Calculated properties

We ran r2SCAN ΔSCF on r2SCAN+rVV10 geometries on a Zr atom (bonded to 4 Cl, and to 2 N of the surface) of intact adsorbed ZrCl4 on pristine GaN(10-10) (θ = 1.01 nm⁻²) (remark: not checked against measurements; less sure, as electrons probably drifted into a level that the hole pulls down; less sure for a transition metal in a compound) and found that its XPS chemical shift of Zr 3d5/2 vs. Zr bonded to 4 Cl in ZrCl4(g) is -2.18 eV and its final-state component ΔE_final of the Zr 3d5/2 shift from Zr bonded to 4 Cl in ZrCl4 gas is -2.02 eV.
We ran HSE06 ΔSCF on r2SCAN+rVV10 geometries on a surface Zr atom (bonded to 5 O, and to O of the adsorbate; 1.1 Å below the adsorbate-free surface's top heavy atom) beside intact adsorbed CF3COOH on bare monoclinic ZrO2(-111) (coverage 0.75 per nm²) (remark: its lab check passed, but had no case like this; at best metastable, as a reacted form is lower; a bond of the surface opens; less sure for a transition metal in a compound) and found that its Zr 3d5/2 relative binding energy (substrate line set to zero) is -0.05 eV.